DFT results

calcium- and germanium-codoped wurtzite AlN, with 4.17% and 4.17% of cation sites occupied, respectively, stress-free, one quasi-random Al44Ca2Ge2N48 cell, single domain by DFT (PBEsol) (remark: not checked against measurements) => elastic constant C11 352 GPa, elastic constant C12 132 GPa, elastic constant C13 108 GPa, elastic constant C33 331 GPa, elastic constant C44 103 GPa
Mo(CH₂CCH₂)* on Mo(111) by RPBE//rev-vdW-DF2 (remark: the same calculation in rev-vdW-DF2 missed its lab check) => formation energy (against Mo(s), CH4(g) and H2(g)) 3.08 eV
H_i in the interfacial region of SiO₂ on Si(111), 0.1 Å into the amorphous SiO2 from interface 2, bonded to 2 Si at charge +1, bonded to 1 Si at charge -1 by r2SCAN meta-GGA (remark: one site in one model; a metastable level in HSE06; the same calculation in HSE06 missed its lab check) => transition level above valence band of Si (+1/0) 0.66 eV, transition level above valence band of Si (0/-1) 0.60 eV
Si(110) slab with H atoms on the remaining surface sites, band of the antisymmetric deformation of SiH3 bonded to Ge (2 modes per cell) at the reacting site before the step SiH3* → SiH* + H2(g) (at two bonded surface atoms (Ge-SiH3 and Ge-H)), 1.3 nm² cell by DFT (PBEsol) => harmonic wavenumber (intensity-weighted mean) 884 cm-1